First-principles data

WCrTe4 in P-6m2, #187, biaxially strained by -1.2% in the (0001) plane | rev-vdW-DF2 | lattice strain perpendicular to the (0001) planes: 0.859 %